r²SCAN gives ZrSnO4 [I41/a] an electrons per atom (filled shells, O 2p) of 5.0 and a band centre from the valence band top (filled shells, O 2p) of -2.10 eV.

r²SCAN predicts that Ag3VS4 [C2/c] has a mean electron mass of 1.10 m_e.

r²SCAN predicts that Hf5CoZn4 [P4/mmm] has a states at the Fermi level of 0.62 per eV per atom.

r²SCAN+rVV10 predicts that C15H13Br2MnN3 [P-1] has a hole mass (at 11° from the normal to the bc plane) of 46 m_e.